Ni2AuSn2 (P3m1) (external pressure of 3 GPa) was studied in BLYP, where its electronic DOS in a window of about ±0.2 eV centered on the Fermi energy equals 0.472 states/eV per atom.
Within PBEsol, C54 NbSi2 (Fddd) is found to have an electronic DOS in a window of about ±0.2 eV centered on the Fermi energy of 0.330 states/eV per atom.